Simulation summary

rev-vdW-DF2//r2SCAN+rVV10 gives the etch step (*Si)2(*SiH)Si(OH) + H2O(g) → (*Si)(*SiH)Si(OH)2 + *SiH (H2O breaking the Si-Si back bond) on H-terminated Si(100)-(2×1) (one H per dimer atom) (1.18 nm² slab model) (remark: r2SCAN+rVV10 missed its lab check on barriers) an activation barrier (from the adsorbed state) of 1.55 eV, a transition-state energy (relative to the separated reactants) of 1.09 eV and a reverse barrier of 1.36 eV.
r2SCAN+rVV10 predicts that the reaction OctPO3H2 → C8H18O3P* + H* (by O-H scission, opening one of the surface's Si-O bonds; OctPO3H2 = octylphosphonic acid) on amorphous SiO2 with 4.1 OH per nm² (2.90 nm² cell) (remark: this method missed its lab check on barriers; a lower path may exist; one patch of a glass that a learned potential made; the slab has a lower form) has an activation barrier (from the adsorbed state) of 0.66 eV and a transition-state energy (relative to the separated reactants) of -1.13 eV.